Task: estimate the PBEsol result for ordered SnS$_{0.5}$Se$_{1.5}$ (C2, no. 5).
Answer: E$_{f}$ -0.28 eV per atom

Q: What does PBEsol give for PdCuSb$_{2}$ (P$\bar{3}$m1, no. 164)?
A: The E$_{f}$ is -0.24 eV per atom.

Q: What does HSE06 give for BaSrAsBr (R3m, no. 160)?
A: The E$_{f}$ is -1.76 eV per atom.

Q: What does r²SCAN give for InTiF$_{5}$ (Imm2, no. 44)?
A: The E$_{f}$ is -3.13 eV per atom.

Q: What does optB86b-vdW give for MgAgInSn (P3m1, no. 156)?
A: The E$_{f}$ is -0.03 eV per atom.

Q: What does r²SCAN give for HfGe (P63/mmc) (started as NiAs type)?
A: The E$_{f}$ is -0.58 eV per atom.

Q: What does HSE06 give for ordered Rb$_{3}$TeSe$_{0.5}$S$_{0.5}$ (P3, no. 143)?
A: The E$_{f}$ is -1.08 eV per atom.

Task: estimate the rVV10 result for Pt$_{3}$MoSe$_{2}$Te$_{6}$ (P3m1, no. 156).
Answer: E$_{f}$ -0.04 eV per atom

Task: estimate the PBEsol result for ordered In$_{0.25}$Al$_{0.75}$P$_{0.75}$Sb$_{0.25}$ (P3m1, no. 156).
Answer: E$_{f}$ -0.31 eV per atom

Task: estimate the r²SCAN result for TiNbRh$_{2}$Pt$_{2}$Zn$_{2}$ (C222, no. 21).
Answer: E$_{f}$ -0.76 eV per atom

Task: estimate the r2SCAN+D3(BJ) result for Ge$_{2}$N$_{2}$O (Cmc2$_{1}$, no. 36) (remark: doubtful: it includes the strain energy of another functional's geometry).
Answer: E$_{f}$ -0.69 eV per atom

Q: What does PBEsol give for Pb$_{3}$Sn$_{3}$S$_{2}$Se$_{4}$ (P$\bar{3}$m1, no. 164)?
A: The E$_{f}$ is -0.50 eV per atom.